Computed values

compound, symmetry, functional, formation energy from the elements [eV atom⁻¹]
NaAuTe₄, P2/c, r²SCAN+rVV10, -0.29
Ra₂SnBr₃Cl₃, P2₁/c, HSEsol, -2.03
Be2Al2S5, C2/c, r²SCAN+rVV10, -1.14
Bi₂FeAlO₆, R3, r²SCAN+U, -1.93
Ni2Be5, P6/mmm, DFT-r2SCAN, -0.19
K2OsI6, P21/c, DFT-PBE, -0.58
NaCo₂InSe₄, P3̄m1, r²SCAN+rVV10, -0.61
SrSO4·H2O, C2/c, r²SCAN+rVV10, -1.93
KMgPd₂H₆, Fm3̄m, DFT-r2SCAN, -0.19
NaHg2TiF6, P-1, r²SCAN+U, -2.71
Cs₂BaBr₄, Cc, r²SCAN+rVV10, -2.26
GdTh2O5F, P-3m1, DFT-r2SCAN, -4.16